InAlZnO4 (space group R3m, #160), (0001) biaxial strain, ε = +1%
functional: GGA-PBE
calculated band gap: 1.73 eV

Sr2ZrTiO6 (space group Pmm2, #25)
functional: GGA-PBEsol
calculated band gap: 2.48 eV